[GGA-PBEsol] NaC (sodium carbide) [Immm], (010) face, 16.2 Å thick: CBM depth below vacuum = 2.2 eV
[r2SCAN+D3(BJ)-ATM] ZrI₂ (zirconium diiodide), chlorine atom occupying an iodine lattice site (site 1 of 2) in a sheet, on 1 of 24 sublattice sites: CBM depth below vacuum = 3.8 eV
[GGA-PBEsol] Tl₂SeCl₂Br₄(101) slab [I4/m], 17.4 Å thick: CBM depth below vacuum = 4.7 eV
[r2SCAN+D3(BJ)] Na5InS4 [P21/m], (001) surface, 15.6 Å film: CBM depth below vacuum = 1.5 eV
[HSE06] CdZnS₂ (cadmium zinc sulfide) [Pmn2₁], (100) face, 3.9 Å thick: CBM depth below vacuum = 3.2 eV
[HSE06] Ag₂TlAsS₄(100) slab [I222], 10.0 Å thick: CBM depth below vacuum = 3.8 eV
[vdW-DF-cx] Pt3TeS4Se [R3], sheet, 2 layers (remark: doubtful): CBM depth below vacuum = 4.1 eV
[GGA-PBEsol] Ga₅N₂P₂As(100) slab [Imm2], 7.3 Å thick: CBM depth below vacuum = 4.3 eV